Simulation summary

tetragonal tungstia (WO3) (space group No. 113), neutral vacancy on the tungsten sublattice, 32-atom supercell, W-rich conditions by PET-MAD-S 1.6 (machine-learned potential) => defect formation energy 13.5 eV
tetragonal Ru2Rh3CoAl6 intermetallic (space group No. 139), neutral cobalt on the rhodium site (site 1 of 2), 24-atom host supercell, chemical potentials taken from the elemental phases by r2SCAN-L (remark: doubtful: it includes the strain energy of another functional's geometry) => defect formation energy 1.1 eV
trigonal Ti3Ta2NbRu6 intermetallic (space group No. 164), neutral tantalum on the ruthenium site (next to 4 Ta and 4 Ti), 36-atom host supercell, chemical potentials taken from the elemental phases by r2SCAN+D3(BJ)-ATM+SOC => defect formation energy 0.4 eV
Nb4C2SiSn (space group P-6m2), neutral Si-on-Sn antisite, 32-atom cell, from the pure elements by HSE06 (remark: doubtful: it includes the strain energy of another functional's geometry) => defect formation energy 0.1 eV
monoclinic NaLiH2S2 (space group No. 5), neutral vacancy on the sulfur sublattice, 24-atom host supercell, chemical potentials taken from the elemental phases by r2SCAN => defect formation energy 2.5 eV
YZr4O9 (space group P1), neutral O vacancy (site 9 of 9), 28-atom cell, from the pure elements by r2SCAN+D3(BJ)-ATM => defect formation energy 6.1 eV
cubic tantalum niobium carbide TaNb3C4 (space group No. 221), neutral vacancy on the carbon sublattice (next to 4 Nb and 2 Ta), 32-atom host supercell, chemical potentials taken from the elemental phases by PBEsol (remark: doubtful) => defect formation energy 0.4 eV
tetragonal lanthanum nickel phosphide La2Ni4P3 (space group No. 119), neutral vacancy on the phosphorus sublattice (6-fold site), 36-atom host supercell, chemical potentials taken from the elemental phases by r2SCAN => defect formation energy 3.5 eV
orthorhombic Rb2SiAs2 (space group No. 72), neutral silicon self-interstitial, 30-atom host supercell, chemical potentials taken from the elemental phases by AM05 (remark: doubtful: it includes the strain energy of another functional's geometry) => defect formation energy 1.9 eV
orthorhombic Sr2Au3CuGa4 intermetallic (space group No. 21), neutral interstitial nitrogen, 30-atom host supercell, chemical potentials taken from the elemental phases by r2SCAN => defect formation energy 0.5 eV
rhombohedral Zn4S3Te (space group No. 160), neutral vacancy on the sulfur sublattice (site 1 of 3), 32-atom host supercell, chemical potentials taken from the elemental phases by PBEsol => defect formation energy 3.7 eV
Ba4AsSe2 (space group P21/m), neutral Se-on-As antisite, 28-atom cell, from the pure elements by PBEsol => defect formation energy -1.0 eV
orthorhombic Cd4SSe2Te (space group No. 38), neutral tellurium on the sulfur site, 32-atom host supercell, chemical potentials taken from the elemental phases by MACE-MPA-0 (machine-learned potential) => defect formation energy 0.2 eV
trigonal tantalum titanium tin selenide TaTi2Sn2Se10 (space group No. 156), neutral vacancy on the tin sublattice (site 1 of 2), 45-atom host supercell, chemical potentials taken from the elemental phases by HSE06+D3(BJ) (remark: doubtful: it includes the strain energy of another functional's geometry) => defect formation energy 5.5 eV
orthorhombic CaCuSn intermetallic (space group No. 62), neutral vacancy on the tin sublattice, 24-atom host supercell, chemical potentials taken from the elemental phases by r2SCAN => defect formation energy 2.1 eV
triclinic Ge2Bi2Te5 (space group No. 1), neutral vacancy on the bismuth sublattice (site 3 of 4), 36-atom host supercell, chemical potentials taken from the elemental phases by PBEsol => defect formation energy 1.3 eV
Cd2Hg2STe3 (space group Pmm2), neutral Te vacancy (site 2 of 3), 32-atom cell, from the pure elements by PBEsol+D3(BJ) (remark: doubtful: it includes the strain energy of another functional's geometry) => defect formation energy 2.0 eV
Mg2AlBiO6 (space group R3), neutral O vacancy (site 2 of 2), 40-atom cell, from the pure elements by mBEEF (remark: doubtful: it includes the strain energy of another functional's geometry) => defect formation energy 2.1 eV
rhombohedral Mg4Rh2AuCu intermetallic (space group No. 166), neutral vacancy on the copper sublattice, 32-atom host supercell, chemical potentials taken from the elemental phases by r2SCAN+SOC (remark: doubtful: it includes the strain energy of another functional's geometry) => defect formation energy 0.5 eV
trigonal HfPt2S2Se4 (space group No. 156), neutral vacancy on the selenium sublattice (site 3 of 4), 36-atom host supercell, chemical potentials taken from the elemental phases by rVV10 => defect formation energy 1.7 eV
hexagonal lanthanum cadmium aluminum sulfide La3CdAlS7 (space group No. 173), neutral aluminum self-interstitial, 24-atom host supercell, chemical potentials taken from the elemental phases by r2SCAN => defect formation energy 2.7 eV
hexagonal Hf3Zr3AlBi2 intermetallic (space group No. 189), neutral aluminum on the bismuth site, 27-atom host supercell, chemical potentials taken from the elemental phases by BEEF-vdW => defect formation energy 0.1 eV
Ga6P4AsSb (space group P3m1), neutral P vacancy (site 1 of 4), 36-atom cell, from the pure elements by r2SCAN => defect formation energy 3.6 eV
orthorhombic InAlB2P4 (space group No. 25), neutral aluminum on the phosphorus site (site 2 of 3), 32-atom host supercell, chemical potentials taken from the elemental phases by PET-OMat-S (machine-learned potential) => defect formation energy 1.1 eV